Calculated properties

When a sheet of InBiSe2Te [R3m] (1L) is calculated with optB88-vdW (remark: doubtful), the CBM depth below vacuum is 5.09 eV.

We ran PBE+D3 on the (11-20) surface plane of LaNaOSe [R3m] (film thickness 4.0 Å) and found that its CBM depth below vacuum is 1.63 eV.

We ran PBE on the (110) surface of AlB2P3 [Cmc21] (5.2 Å film) and found that its CBM depth below vacuum is 4.55 eV.

When a sheet of MgZnI4 [P2/m] (2 layers) is calculated with HSE06@PBE, the CBM depth below vacuum is 3.90 eV.

When the (010) surface of Na2CoGaO4 [C2/m] (5.9 Å film) is calculated with PBEsol, the CBM depth below vacuum is 3.40 eV.

When the (11-20) surface plane of ZnCdS2 [R3m] (film thickness 8.0 Å) is calculated with PBE+D3(BJ), the CBM depth below vacuum is 4.08 eV.

When a sheet of MoSeTe [R3m] (2-layer-thick film) is calculated with r2SCAN+D3(BJ) (remark: doubtful), the CBM depth below vacuum is 4.94 eV.

We ran LDA on the (1 0 0) surface plane of SiSn [Pmm2] (H-terminated 14.9 Å slab) and found that its CBM depth below vacuum is 3.82 eV.